Simulation summary

chlorinated α-Al₂O₃(0001), with 5.1 terminal Cl and 5.1 bridging OH per nm², N atom (in C6H18N3Zr; bonded to 2 C and Zr; one of 2 alike) of the adsorbed product of the step O-H* + Zr(NMe2)4 → O-Zr(NMe2)3* + HNMe2, coverage = 0.73/nm2 | r2SCAN+rVV10 (remark: the product may have lower forms) | shortest bond length N-C: 1.45 Å | longest bond length N-C: 1.46 Å | bond length N-Zr: 2.01 Å | height above the adsorbate-free surface's top heavy atom: 1.7 Å
amorphous InZnO_x (In/Zn = 1/3), Zn atom (bonded to 4 O; 3.90 Å from the defect) (the higher in coupling of 2 such) at an O vacancy with one H 3.5 Å away (charge -1; as H on metal; the missing O was bonded to 1 In and 3 Zn; the metals nearest to the vacant site are Zn at 1.5 Å, Zn at 2.0 Å, Zn at 2.1 Å, In at 2.1 Å and In at 3.5 Å) | DFT (r2SCAN) (remark: such values missed their lab check; a learned potential made the glass; it may ionize in a larger cell; metals trap two of the electrons, and in HSE06 such forms are almost never as stable as charge +1) | quadrupole coupling C_Q of ⁶⁷Zn: 20.5 MHz | field-gradient asymmetry η: 0.41
dissociation of adsorbed NH₃ into adsorbed NH₂ and H on F-precovered Rh(111) (11.9 F atoms per nm²), cell cross-section 1.01 nm^2 | harmonic transition-state theory on RPBE//rev-vdW-DF2 (remark: the layer rearranges into a higher form than its reference, and a lower one may exist) | log10 of the backward rate constant in s⁻¹ (300 °C, per site at unit coverages): 10.1
first transition state along the H₃PO₄-mediated Si–O hydrolysis pathway of an aqueous Si(OSiH₃)₂(OH)-OH cluster representing SiO₂, 3 further explicit waters, etchant at 1 mol/L, associative path; at this point: Si-O forms | ωB97M-V/SMD//B3LYP-D4 | Si-O Wiberg bond order (bond to the leaving group): 0.73 | intrinsic atomic orbital charge on the central Si: 1.89 e | intrinsic atomic orbital charge on the leaving O: -0.88 e | Si-O Wiberg bond order (forming bond): 0.23
initially adsorbate-free Si(111)-(2×2) with adatoms and rest atoms, bearing 5.9 adsorbed HCl per nm², 1.53 nm^2 surface supercell | r2SCAN+rVV10 (remark: a rebuilt layer, which a real surface needn't reach; this method missed its lab check on level shifts) | shift of the vacuum level from the unmodified surface (against the potential deep in the slab): 0.34 eV
(0001)-oriented wurtzite AlN between short-circuited titanium-terminated TiN(111) electrodes, 8 cation planes thick, rock-salt TiN strained to fit the film, abrupt single-domain model, with 1 N added for each outermost cation at its top interface, polarized away from the top interface | r2SCAN+rVV10 (remark: not checked against measurements; an electrode reconstructed) | out-of-plane electric field in the film (negative if it opposes the polarization): -6.9 MV/cm
CH₃OH* dissociation to CH₃* + OH* on Ru(101̄5) with 1.8 acac/nm² preadsorbed, 1.69 nm² cell, acac: acetylacetonate | r2SCAN+rVV10//rev-vdW-DF2 (remark: the same calculation in rev-vdW-DF2 missed its lab check on clean surfaces' barriers; the barrier may be too high, as the path starts above the reactants' lowest state; the clean surface was searched harder than the layer; the clean surface's cell may differ in width) | energy of the transition state less that on the clean surface, both relative to the gas: 0.34 eV
chlorine substituting for oxygen in amorphous Ga₂O₃, O site, originally CN = 3 with r(O–Ga) = 1.81, 1.89, 1.90 Å | HSE06 (relaxed in HSE06) (remark: a learned potential made the glass; not checked against measurements; one site in one model; one of its charges may have a lower form; the ion has left its site, so it's more like an interstitial near a neutral vacancy; includes a lasting rearrangement of the glass) | transition level below conduction band (+1/-1): 0.24 eV
H interstitial in an electrode/dielectric/electrode stack of (010)-oriented monoclinic HfO₂ between Mo(110), monoclinic HfO₂ side of interface 1, 7.6 Å from the outer electrode plane, sheet density 9.4×10¹³ cm⁻² | LAK (remark: one site in one model) | charge state at the electrode's Fermi level: -1 e | number of Bader electrons that the electrode gains from the defect: -0.26 | Bader charge of the H atom: -0.56 e
zinc-blende GaAs (F-43m), N on As's site next to Si on As's site, charge -1, Cs symmetry, local vibrational mode: the 5th highest of 6, mainly a stretch of Ga-Si | DFT (r2SCAN) | share of the mode's kinetic energy (on the defect's Si): 0.77 | share of the mode's kinetic energy (on a Ga 2.41 Å from the defect's Si): 0.10 | share of the mode's kinetic energy (on a Ga 2.37 Å from the defect's Si, the higher in share of 2 such): 0.05 | share of the mode's kinetic energy (on a Ga 2.37 Å from the defect's Si, the lower in share of 2 such): 0.05 | angle of the motion from a ⟨111⟩ direction (for the defect's Si): 23 degrees
amorphous InZnO_x (In/Zn = 2/1), H atom (neighbours Zn at 1.67 Å (which has 3 O), In at 2.07 Å (5 O); nearest O at 2.67 and 2.75 Å) at interstitial H (charge -1; as H on metal; nearest metals Zn at 1.7 Å, In at 2.1 Å, In at 3.0 Å, Zn at 3.3 Å and In at 3.9 Å) | LAK on r2SCAN geometries (remark: such values missed their lab check, which had only other elements; a learned potential made the glass; usually not the lowest form at this charge) | quadrupole coupling C_Q of ²H: 0.041 MHz | field-gradient asymmetry η: 0.78
nitrided SiO₂ on the (0001) and (000-1) faces of 4H-SiC, interstitial H (charge -1; 3.1 Å into the amorphous SiO2 from the interface at the Si face (0001) of 4H-SiC; nearest its centre are H at 0.0 Å, Si at 1.5 Å and O at 2.2 Å) in a stack | PBEsol on HSE06 geometries (remark: atoms' shifts narrowly missed their lab check; one small model of the interface) | initial-state O 1s binding-energy shift caused by the defect (one atom 2.7 Å from the defect's centre): -0.72 eV | initial-state Si 2p binding-energy shift caused by the defect (one atom 2.9 Å from the defect's centre): -0.49 eV | initial-state O 1s binding-energy shift caused by the defect (one atom 3.0 Å from the defect's centre): -0.53 eV | initial-state O 1s binding-energy shift caused by the defect (one atom 3.2 Å from the defect's centre): -0.43 eV | initial-state Si 2p binding-energy shift caused by the defect (one atom 3.3 Å from the defect's centre): -0.87 eV | initial-state N 1s binding-energy shift caused by the defect (one atom 3.4 Å from the defect's centre): -1.15 eV
GaN(101̄0):F,H (one F per top Ga, one H per top N) with 1.0 N nm⁻² each swapped for 3 F, removal of one surface atom as GaF3(g), 0.99 nm^2 surface supercell | HSE06//r2SCAN+rVV10 (remark: not checked against measurements; a rebuilt layer, which a real surface needn't reach; an upper bound) | removal energy (at the easiest site found, with any ligands taken from the surface): 1.21 eV
amorphous oxide with a metal composition of In:Ga:Zn = 1:4:1, O atom (bonded to 3 Ga; 1.77 Å from the defect) at an O vacancy (charge +2; the missing O was bonded to 3 Ga; nearest metals Ga at 2.4 Å, Ga at 2.8 Å, Ga at 2.9 Å, Ga at 3.2 Å and Ga at 3.3 Å) | DFT (r2SCAN) (remark: such values missed their lab check; a learned potential made the glass; includes a lasting rearrangement of the glass) | quadrupole coupling C_Q of ¹⁷O: 4.16 MHz | field-gradient asymmetry η: 0.65
rutile SnO2 (P42/mnm), Tc on Sn's site, charge +1, spin 1, about C2h symmetry, nucleus: O with 1 Tc at 1.99 Å and 2 Sn at 2.09 to 2.10 Å, 1.99 Å from the atom with the most spin, mean of 2 alike | PBEsol on HSE06 geometries | isotropic ¹⁷O hyperfine coupling a: -1.21 MHz | axial ¹⁷O hyperfine coupling b (A∥ = a + 2b): -4.36 MHz | quadrupole coupling eQVzz/h of ¹⁷O: 5.35 MHz | net spin on the atom (in its Voronoi cell): 0.095 electrons
beta-Si₃N₄ (101̄0) (clean surface), surface N atom (bonded to 2 Si, and to In of the adsorbate; level with the adsorbate-free surface's top heavy atom; one of 2 alike) beside reacted InMe3 (split into CH3In (on N) and 2 × CH3 (on Si)), coverage = 0.76/nm2 | r2SCAN ΔSCF on r2SCAN+rVV10 geometries (remark: its lab check passed, but had no case like this; other products may be lower) | core-level N 1s binding energy (from the vacuum level of the adsorbate-free surface, calibrated to one measured line): 402.42 eV | core-level N 1s binding-energy shift (relative to the substrate's own line): -1.09 eV | initial-state part of the N 1s shift (relative to the substrate's own line): -0.87 eV | final-state (screening) part of the N 1s shift (relative to the substrate's own line): -0.22 eV
the first transition state in the aqueous cleavage of the Si-O bond of SiF3-OSi(OH)3 (a cluster model of SiO2) by acetic acid, 3 further explicit waters, etchant at 1 mol/L, associative path; at this point: Si-O forms | B3LYP-D4/C-PCM | Si-O distance (bond to the leaving group): 1.596 Å | magnitude of the imaginary frequency: 134 cm-1 | Si-O distance (forming bond): 2.254 Å | angle between the forming bond and the bond to the leaving group: 82 degrees
Zn single atom on a free-standing 1H-MoSe₂ monolayer with a single O-for-Se substitution in the top Se layer, as adsorbed, bottom-side approach | r2SCAN+rVV10 (remark: this method missed its lab check) | height above the sheet's mid-plane: -4.40 Å
hydroxylated hexagonal La2O3(0001), with 10.0 OH per nm², band of the bend of OH bonded to three La (the highest in wavenumber of 4 such; one mode per cell) at the reacting site after the step O-H* + O-HfCl3* → (O)2HfCl2* + HCl (earlier: HfCl4 binds at O-H and loses Cl as HCl), 1.2 nm² cell | r2SCAN+rVV10 (remark: not checked against measurements; one of several forms of this termination; the product may have lower forms) | infrared intensity (per cell, field normal to the surface): 0.7 km/mol
the reactant complex of the gas-phase abstraction WO2Cl2 + GeH3 → WO2Cl + GeH3Cl, doublet | r2SCAN-D4//ωB97X-D3(BJ) (remark: not checked against measurements; strong spin-orbit coupling is left out) | enthalpy at 298 K relative to the separated reactants: -20.9 kJ/mol
α-cristobalite SiO2(101) with 4.9 single silanols per nm², band of the bend of OH bonded to Si (the higher in wavenumber of 2 such; one mode per cell) at the reacting site after the step O-H* + Hf(MeCp)2Me(OMe) → O-Hf(MeCp)Me(OMe)* + MeCpH, 1.6 nm² cell | r2SCAN+rVV10 (remark: the product may have lower forms) | share of the named motion in the band: 75 %
transition state for gas-phase ligand exchange between CuCl and GeH₄ to give CuH and GeH₃Cl, via the spin-singlet route | ωB97X-D3(BJ) | magnitude of the imaginary frequency: 148 cm-1 | Cu-Ge distance (additional bond between the two reactants): 2.37 Å | Cu-Ge Mayer bond order (additional bond between the two reactants): 0.55 | total Hirshfeld charge on the first reactant's atoms: 0.05 e
monoclinic (P21/c) HfO2 with Sr on 3.12% of the cation sites and Nb on 6.25% of the cation sites, stress-free, one quasi-random Hf29Nb2SrO64 cell | r2SCAN+rVV10 | mean static permittivity (at fixed strain): 18.5 | lowest principal static permittivity (at fixed strain): 14.8 | middle principal static permittivity (at fixed strain): 19.5 | highest principal static permittivity (at fixed strain): 21.2
HfF₄(100) plus one HfF₄ unit, reaction Hf* + 4 F* + 4 SiBr4(g) → HfBr4(g) + 4 SiFBr3(g) at the added Hf atom (originally bonded to 6 F), 1.52 nm^2 surface supercell | r2SCAN+rVV10 (remark: this method missed its lab check on which materials etch) | overall reaction energy per atom removed: 0.68 eV